Simulation summary

We ran HSE12s on Hf2SnS6 (P-31m) and found that its calculated band gap is 1.48 eV.
When the (100) surface plane of Nb1 Pd1 (C2/m) (9.1 Å slab) is calculated with DFT (r2SCAN), the calculated band gap is 0.00 eV.
We ran hybrid DFT (HSE06) on Au2 Ca1 Cu1 In3 Y2 (Amm2) and found that its calculated band gap is 0.00 eV.
When the (11-20) surface plane of As4 Ga2 In3 Sb1 (R3m) (8.5 Å slab) is calculated with hybrid DFT (HSE06), the calculated band gap is 1.52 eV.
When C1 Ge1 Pb2 (R3m) is calculated with r2SCAN+D3(BJ), the calculated band gap is 0.00 eV.
We ran DFT (LDA) on Ga1 In6 Sn2 (C2/m) and found that its calculated band gap is 0.00 eV.
When SrRuGe3 (P63/mmc) is calculated with PBEsol+DMFT, the calculated band gap is 0.00 eV.
When AsSe2 (C2/m) is calculated with vdW-DF2, the calculated band gap is 0.59 eV.
When the (100) surface plane of Mo1 N1 Nb1 (P4/nmm) (7.7 Å slab) is calculated with hybrid DFT (HSE06), the calculated band gap is 0.00 eV.
When RuIr3 (P63/mmc) is calculated with r2SCAN+SOC, the calculated band gap is 0.00 eV.
We ran HSE12+SOC on Ir5 Mo1 (C2/m) and found that its calculated band gap is 0.00 eV.
We ran DFT-PBEsol on the (110) surface plane of Pd5 Sc4 Zr1 (P4/mmm) (6.8 Å slab) and found that its calculated band gap is 0.00 eV.
We ran DFT (LDA) on the (100) surface plane of Ag3 Cu4 (I4/mmm) (5.7 Å slab) and found that its calculated band gap is 0.00 eV.
When the (010) surface plane of Cu1 In1 S1 Te1 (Cc) (12.4 Å slab) is calculated with HSE03, the calculated band gap is 1.44 eV.
We ran r2SCAN+rVV10 on Nb1 Pb1 Ta7 (Imm2) and found that its calculated band gap is 0.00 eV.
When Cd1 Mg1 S2 (Cm) is calculated with hybrid DFT (HSE06), the calculated band gap is 3.15 eV.
When Pd1 Rh1 Y2 (I4/mmm) is calculated with hybrid DFT (HSE06), the calculated band gap is 0.00 eV.
When the (010) surface plane of O3 Sr1 V1 (P21/m) (7.9 Å slab) is calculated with HSEsol, the calculated band gap is 2.93 eV.
We ran hybrid DFT (HSE06) on the (10-11) surface plane of Ag1 W6 (R-3) (7.8 Å slab) and found that its calculated band gap is 0.00 eV.
We ran hybrid DFT (HSE06) on a (001) slab of Ni3P (trinickel phosphide) (with a thickness of about 10 Å) and found that its calculated band gap is 0.00 eV.
We ran HSE06+D3 on a nanosheet of Bi2 Mg1 Te4 (R-3m) (2-layer-thick film) and found that its calculated band gap is 1.35 eV.
When Ba1 Br2 O6 (C2/c) is calculated with DFT (r2SCAN), the calculated band gap is 4.88 eV.
We ran DFT (r2SCAN) on Ge1 Hf8 Ni3 (P422) and found that its calculated band gap is 0.00 eV.
We ran DFT (r2SCAN) on Mn1 Ni4 Pd4 (I4/mmm) and found that its calculated band gap is 0.00 eV.